DFT results

* the reaction Ni(tmeda)Cl2(g) + 5/2 AlH(CH3)2(g) → NiAl(s) + 5/6 Al(CH3)3(g) + 2/3 AlCl3(g) + tmeda(g) + 5/2 CH4(g), tmeda: tetramethylethylenediamine: RPBE//rev-vdW-DF2 (remark: this method missed its lab check, putting depositions too far uphill) ΔE_el for the reaction -5.66 eV, Gibbs reaction energy at 200 °C, all gases at 1 bar each -6.16 eV, Gibbs reaction energy at 300 °C, all gases at 1 bar each -6.30 eV, Gibbs reaction energy at 400 °C, all gases at 1 bar each -6.42 eV
* GaInZnO4 in R3m, tungsten-on-gallium substitution (WGa), ordered cell, q = +3, no phonon-electron scattering, n_def = 1e20 cm⁻³, isotropic average: r²SCAN + T-matrix and Boltzmann transport (remark: this method missed its lab check on dopants that give free carriers; the defect's scattering is probably a little low; the real, disordered material conducts heat much less well) κ_L at 200 K 27.1 W/m·K, κ_L at 400 K 13.3 W/m·K, κ_L at 600 K 9.05 W/m·K
* the gas-phase reaction GeH3F → GeH2 + HF: transition-state theory on CCSD(T)//PBE0-D3(BJ) (remark: not checked against measurements) log10 k∞ (s⁻¹) at 200 °C -14.8, log10 k∞ (s⁻¹) at 300 °C -9.7, log10 k∞ (s⁻¹) at 400 °C -6.2
* monoclinic ZrO2, nitrogen in an interstitial position (N(i)), charge +1, atom: N with 2 O at 1.46 to 1.51 Å and 2 Zr at 2.16 to 2.47 Å, part of the defect: r²SCAN ΔSCF (remark: such values missed their lab check) N 1s XPS chemical shift vs. N on the O site (q = -1) 5.39 eV, initial-state N 1s binding-energy shift with respect to the N_O defect with charge -1 4.72 eV, final-state screening term in ΔE_B(N 1s) relative to N_O(q = -1) 0.67 eV
* α-quartz GeO2, copper in an interstitial position (Cu(i)), each chemical potential set to the energy per atom of the pure element: rev-vdW-DF2 with HSE06 band edges (remark: a lower state may be missing; not checked against measurements) energy of defect formation with the Fermi level at the gap centre 0.33 eV, defect charge state q (E_F at midgap) 1 e
* wurtzite AlN with Ge on 6.25% of the cation sites and compensating vacancies on 2.08% of the cation sites, stress-free, one quasi-random Al44Ge3N48 cell, lowest unconstrained path found for polarization reversal in 48 formula units: r²SCAN+rVV10 (remark: not checked against measurements) energy barrier to polarisation reversal, ΔE_b 81.1 meV per formula unit
* dehydrated amorphous SiO2 surface exposing strained silicon atoms and bearing 1.4 free OH groups per square nanometer, Si atom (in Cl3Si; bonded to 3 Cl, and to O of the surface) of reacted SiHCl3 (split into Cl3Si (on O) and H (on Si)), adsorbed at a surface density of 0.69 × 10¹⁴ per cm²: r²SCAN on r²SCAN+rVV10 geometries (remark: one small patch, and a learned potential made the glass; the surface is metastable, as it has a lower form; other products may be lower) Q_Bader of Si (ground state) 3.00 e, Si Bader charge (core-hole state, incl. hole charge) 2.68 e, screening electrons gained by the adsorbate with the core hole (Bader count, which overstates charge transfer) 0.22
* PCH3 adsorbed on Al-terminated θ-CuAl2(001): rev-vdW-DF2 sum of net atomic Bader charges over the adsorbate -1.39 e, work function shift on adsorption at 1 adsorbate per 1.46 nm² -0.29 eV, highest harmonic vibrational frequency of the adsorbate 3038 cm⁻¹
* gas-phase dissociation EtCOMe⁺ → CH3C(O)CH2⁺ (rearranged) + CH3, parent molecule: 2-butanone: ωB97M-V//ωB97X-D3(BJ) (remark: not checked against measurements) 0 K dissociation energy 0.93 eV
* clean (110) surface of molybdenum in comparison with amorphous SiO2 bearing 4.1 OH per square nanometer, initial uptake of MoOCl4 after the inhibitor butanal (100 Pa; a full layer wherever it stays), precursor pressure of 10 Pa: transition-state theory on optB88-vdW//r²SCAN+rVV10 (no better than guessing on published processes) (remark: r2SCAN+rVV10 missed its lab check on sticking probabilities; first steps on ideal surfaces, not a film's selectivity; one patch of a glass that a learned potential made; the limits are for a further step that takes 1 s or no time; the slab has a lower form; this approach missed its lab check on selectivity; uptake on Mo(110) is rough) lower bound on the base-10 logarithm of the uptake rate on Mo(110) relative to SiO2 at 400 °C -5.8, lower bound on the base-10 logarithm of the uptake rate on Mo(110) relative to SiO2 at 550 °C -6.2, maximum log10 ratio of uptake rates, Mo(110) over SiO2, at 400 °C (upper bound) 1.9, maximum log10 ratio of uptake rates, Mo(110) over SiO2, at 550 °C (upper bound) -3.7
* MgO, vanadium-on-magnesium substitution, neutral defect with 3 unpaired electrons, concentration 1 × 10²⁰ cm⁻³: r²SCAN + T-matrix and Boltzmann transport (remark: this method missed its lab check; leaves out scattering by the defect's spin or reorientation) mean phonon-defect scattering rate at 2 THz (force-constant perturbation only) 0.094 ns⁻¹, mean phonon-defect scattering rate at 3 THz (force-constant perturbation only) 0.41 ns⁻¹, mean phonon-defect scattering rate at 4 THz (force-constant perturbation only) 1.1 ns⁻¹, mean phonon-defect scattering rate at 6 THz (force-constant perturbation only) 4.3 ns⁻¹, mean phonon-defect scattering rate at 8 THz (force-constant perturbation only) 14 ns⁻¹, mean phonon-defect scattering rate at 12 THz (force-constant perturbation only) 45 ns⁻¹
* gas-phase ion-pair formation e⁻ + AlCpMe2 → AlMe2⁺ + Cp⁻ + e⁻: CCSD(T)//ωB97X-D3(BJ) (remark: not checked against measurements) thermodynamic energy threshold E_thr at 0 K 7.78 eV
* oxygen vacancy in amorphous In–Ga–Zn–O (In:Ga:Zn = 1:2:1), 171-atom supercell, sample 2: r²SCAN + transition-state theory (remark: a learned potential made the glass; not checked against measurements; corrected for the glass's own relaxation) trap-limited defect diffusivity at 100 °C as log10(D in cm²/s), E_F at the CBM, trapping in charge state 0 -18.8, trap-limited defect diffusivity at 200 °C as log10(D in cm²/s), E_F at the CBM, trapping in charge state 0 -15.3, trap-limited defect diffusivity at 300 °C as log10(D in cm²/s), E_F at the CBM, trapping in charge state 0 -13.1, trap-limited defect diffusivity at 400 °C as log10(D in cm²/s), E_F at the CBM, trapping in charge state 0 -11.6
* bare Co(0001), ordered monolayer of the alkyne C14H26 (R-C≡CH → RCC* + ½ H2, R = dodecyl), 3.81 molecules per nm², 1 per cell: optB88-vdW on rev-vdW-DF2 geometries (remark: not checked against measurements; noisy by about 0.05 eV) work function of the bare surface 5.23 eV
* amorphous In-Ga-Zn oxide (In:Ga:Zn = 4:2:3), In atom (bonded to 5 O; 3.01 Å from the defect) at interstitial H (charge +1; as a hydroxyl; nearest metals Zn at 2.5 Å, Zn at 2.5 Å, In at 2.5 Å, Ga at 2.8 Å and Ga at 2.8 Å): HSE06 on r²SCAN geometries (remark: such values missed their lab check, which had only other elements; a learned potential made the glass) indium-115 quadrupolar coupling C_Q 376 MHz
* Ni5 cluster adsorbed on clean alpha-Al2O3(0001), lowest-energy structure found, unreacted with the surface: rev-vdW-DF2 (remark: the same calculation in r2SCAN+rVV10 missed its lab check; the flat form isn't level) E_b = [n E_adatom/slab − E_cluster/slab − (n − 1) E_slab]/n 1.50 eV, detachment energy of one atom to an isolated adatom 1.93 eV, ΔE per atom relative to bulk metal 1.60 eV, energy cost of dividing into two surface-bound clusters with 3 and 2 atoms 2.03 eV
* Te on P's site in free-standing monolayer phosphorene: HSE06 hybrid DFT (remark: not checked against measurements) formation energy when neutral (from solid Te and black P) 1.43 eV, formation energy when neutral (with P from the monolayer itself and the rest from the elements) 1.44 eV
* gas-phase dissociative electron attachment e⁻ + Si(NMe2)2(OEt) → Si(NMe2)2 + OEt⁻: r²SCAN-D4//ωB97X-D3(BJ) (remark: not checked against measurements) thermodynamic energy threshold E_thr at 0 K 1.43 eV
* Li and Sc co-doped wurtzite ZnO (25% and 25% of cation sites, respectively), zero stress, one Zn24Li12Sc12O48 special quasirandom structure (SQS): r²SCAN+rVV10 ECN of Zn 3.9, mean interatomic distance from Zn to its bonded neighbors 1.979 angstrom, ECN of Li 3.6, mean interatomic distance from Li to its bonded neighbors 1.966 angstrom, ECN of Sc 4.4, mean interatomic distance from Sc to its bonded neighbors 2.025 angstrom
* O at the 86° (8 -9 1 5)/(4 -3 -1 -15) asymmetric GB in hcp Ru, lowest configuration found in the search, areal density 3.86 solute atoms/nm²: r²SCAN + Landauer transport (remark: this method missed its lab check on pure metals' clean boundaries; the solute changed the boundary's structure; a lower structure may exist) impurity-induced excess boundary resistance (resistance × area) 0.089 fΩ m², resistance–area product (RA) 0.903 fΩ m², 1 − T̄ for electrons incident from the (8 -9 1 5) grain (T̄ = mean transmission probability) 56.9 %, 1 − T̄ for electrons incident from the (4 -3 -1 -15) grain (T̄ = mean transmission probability) 62.5 %, G/A (Landauer) 0.6611 ×10¹⁵ S/m²
* N at the coincidence interface of Ru(0001) with N-terminated wurtzite AlN(000-1), one solute atom per 0.76 nm², matched at 4:3 surface cells, rotated by 30°, AlN strained by 0.5% and 0.5%: RPBE (remark: not checked against measurements; an idealized interface, with no sites tried inside the AlN) energy change on moving the solute from an interstitial site in bulk Ru to the most stable segregation site -0.62 eV
* gaseous Si(tBu)F3, name: (tert-butyl)trifluorosilane: ωB97M-V without VV10//ωB97X-D3(BJ) (remark: not checked against measurements) isotropic static electronic polarizability 10.7 Å3
* [Ca(H2O)8]²⁺ complex in water, dodecahedral ligand environment, total spin 0: ωB97M-V/SMD//B3LYP-D4 with 12 explicit outer waters sum of IAO charges on the outer-shell water molecules 0.41 e
* interstitial O in non-crystalline Ga2O3, at a site where it rests at charge 0 as a peroxide ion, with O bonded to Ga at 2.14 Å, Ga at 2.16 Å, and O bonded to Ga at 1.84 Å, Fermi level at the conduction band minimum, against ½O2: HSE06 hybrid DFT (remark: a learned potential made the glass; not checked against measurements, and a related check on crystals missed; a single hole may be bound too weakly; one site in one model) defect formation energy, q = -1 -0.66 eV